## UB2O6 (space group C2), freestanding sheet, 2 layers
r²SCAN+D3(BJ) results
cleavage energy: 0.38 J/m²

## LaRuSbO6 (space group P312), Fe(Ru), 1 in 6
vdW-DF2 results
net spin moment of the cell: 12 μB
largest spin moment on one atom: 1.591 μB

## V5Pd (space group C2/m), (010) surface, 9.1 Å film
r²SCAN+SOC results
density of states within about 0.2 eV of the Fermi level: 1.208 states/eV per atom

## Sc3ZrGe2C2 (space group P3m1), Mg(Sc) (site 1 of 3), 1 in 12
r²SCAN+SOC results
density of states within about 0.4 eV of the Fermi level: 0.277 states/eV per atom

## B19 TiPd (space group Pmma), Au(Pd), 1 in 16
DFT-r2SCAN results
density of states within about 0.4 eV of the Fermi level: 1.067 states/eV per atom

## YAlSn2 (space group P4/mmm), Al(Sn)[0], 32-atom cell, from the pure elements
DFT-PBEsol results
defect formation energy: 0.22 eV

## ScPtGa (space group P-6m2), Nb(Sc), 1 in 12
DFT-r2SCAN results
remark: doubtful: the cells may differ in a second way, such as a distortion that only some of them made, so their differences needn't come from the stated change
density of states within about 0.4 eV of the Fermi level: 0.504 states/eV per atom

## Y4Sc3InN8 (space group Imm2), Hf substituting for Y (site 4 of 4), 1 in 8
SevenNet-l3i5 (machine-learned potential) results
substitution energy: -0.73 eV

## CuMoO4-III, H(O) (next to 1 Cu and 2 Mo), 12.5% H
DFT-r2SCAN results
remark: not the ground state
net spin moment of the cell: 1 μB
largest spin moment on one atom: 0.521 μB

## MoPd2 (space group R-3m), (10-11) surface, 11.9 Å film
MACE-MPA-0 (machine-learned potential) results
surface energy: 1.60 J/m²

## Zr2Ta2WC5 (space group C2/m), V(C)[0] (next to 2 Ta and 4 Zr), 30-atom cell
DFT-PBEsol results
density of states within about 0.4 eV of the Fermi level: 0.325 states/eV per atom

## Y5Rh2Pt (space group Fmmm), neutral Rh vacancy, 32-atom cell
DFT-HSE06 results
density of states within about 0.4 eV of the Fermi level: 0.694 states/eV per atom